formula & space group & theory & volume [Å³/atom] \\
\hline
NbRaO₃ & Pm3̄m & r²SCAN & 14.2 \\